Computed values

When magnesium indium selenide (#121) is calculated with r2SCAN meta-GGA, the lowest optical phonon at the zone centre (negative if imaginary) is 65.25 cm⁻¹, the mean electronic relative permittivity is 5.949 and the long-wavelength refractive index (mean over directions) is 2.439.

When lead calcium tin telluride (Pb2CaSnTe4) (#10) is calculated with HSE06 hybrid DFT, the calculated band gap is 0.79 eV.

We ran r2SCAN meta-GGA on vanadium tantalum carbide (VTaC) (#11) and found that its electron-phonon coupling constant λ is 0.196 and its electrons' mean free path at 300 K is 11.23 nm.

When the Mg-Zr-Ir-In compound MgZrIrIn (#216) is calculated with DFT (PBEsol), the volume is 17.6 Å³ per atom.

When Ca3Sn2PbTe6 (C2/m) is calculated with SCAN, the energy of mixing from CaSnTe2 and CaPbTe2 in the P4/mmm structure is 0.580 meV/atom.

We ran DFT (PBEsol) on scandium copper gallium oxide (ScCu2GaO4) (#164) (pressure: 8 GPa) and found that its lowest optical phonon at the zone centre (negative if imaginary) is 39.20 cm⁻¹.

We ran r2SCAN meta-GGA on sodium lead sulfide (Na2PbS2) (#164) and found that its calculated smallest direct gap is 2.207 eV.

We ran HSE06 hybrid DFT on NiAu2CuSn2 (Immm) and found that its density of states within about 0.2 eV of the Fermi level is 0.316 states/eV per atom.